Computed values

Crystal	Space group	Case	Method	Result
LuThAl6	P-6m2	-	GGA-PBEsol	calculated band gap Eg 0.0 eV
GaAl3N4	Cm	(010) surface, 6.3 Å film	GGA-PBE	E_vac − E_VBM 5.8 eV